DFT results

Within r2SCAN meta-GGA, alpha-YAl3 is found to have an Y-4d N(E_F) per eV per Y atom of 0.54 and an Al-3p N(E_F) per eV per Al atom of 0.22. trigonal Ca2CuZn6 (space group P-3m1, No. 164) was studied in r2SCAN meta-GGA, where its R(450 nm) equals 74 %, its R(550 nm) equals 81 %, its R(633 nm) equals 82 % and its R(650 nm) equals 82 %. Within r2SCAN meta-GGA, tetragonal La2MgRh3Ge4 (space group P-4m2, No. 115) is found to have a 4s-projected electron count per Ge site in the occupied bands of 1.4, a centre of gravity of the occupied Ge 4s states with respect to the Fermi energy of -8.83 eV, a 4p-projected electron count per Ge site in the occupied bands of 2.9 and a centre of gravity of the occupied Ge 4p states with respect to the Fermi energy of -2.94 eV. orthorhombic Y7Co2Se2 (space group Imm2, No. 44) was studied in r2SCAN meta-GGA, where its formation enthalpy equals -0.76 eV per atom.